{"formula": "Ca5MgSe6", "sg": "P-62m", "xc": "WC", "remark": "doubtful: it includes the strain energy of another functional's geometry", "E_form [eV/atom]": -1.78}
{"formula": "Fe3Pt2", "sg": "I4/mmm", "xc": "PET-OMat-S (machine-learned potential)", "E_form [eV/atom]": -0.11}
{"formula": "Ni4PtAl3", "sg": "P4/mmm", "xc": "DFT (PBEsol)", "E_form [eV/atom]": -0.61}
{"formula": "AgGaSe2", "sg": "Ama2", "xc": "MACE-MPA-0 (machine-learned potential)", "E_form [eV/atom]": -0.41, "measured": "AgGaSe2 (I-42d): formation enthalpy -0.6203 eV/atom (298 K, EMF)"}
{"formula": "Be3HgSe4", "sg": "P-43m", "xc": "DFT (LDA)", "E_form [eV/atom]": -0.59}
{"formula": "Y3Pt4As4", "sg": "Immm", "xc": "optB88-vdW", "remark": "doubtful: it includes the strain energy of another functional's geometry", "E_form [eV/atom]": -0.93}
{"formula": "SiP4Se7", "sg": "P-3m1", "xc": "DFT (LDA)", "E_form [eV/atom]": -0.01}
{"formula": "HfNiSiAs", "sg": "P4/nmm", "xc": "DFT (LDA)", "E_form [eV/atom]": -0.74}
{"formula": "Mn7Ga2O6", "sg": "C2/m", "xc": "optPBE-vdW", "remark": "doubtful: it includes the strain energy of another functional's geometry", "E_form [eV/atom]": -1.19}
{"formula": "ordered Ba0.5Ca0.5Cu2O3", "sg": "P21/m", "xc": "DFT (PBEsol)", "E_form [eV/atom]": -1.35}
{"formula": "Na2SnH5F", "sg": "I4mm", "xc": "DFT (r2SCAN)", "E_form [eV/atom]": -0.43}
{"formula": "As2Te5", "sg": "C2/m", "xc": "r2SCAN+D3(BJ)", "E_form [eV/atom]": 0.05}
{"formula": "CaAgAs2", "sg": "P4/nmm", "xc": "DFT (PBEsol)", "E_form [eV/atom]": -0.50}
{"formula": "Pb3Mg2S5", "sg": "I4/mmm", "xc": "MACE-MPA-0 (machine-learned potential)", "E_form [eV/atom]": -0.81}
{"formula": "InSbSe", "sg": "Cm", "xc": "TM", "remark": "doubtful: it includes the strain energy of another functional's geometry", "E_form [eV/atom]": -0.29}
{"formula": "GePbC", "sg": "I41md", "xc": "DFT (PBEsol)", "E_form [eV/atom]": 0.94}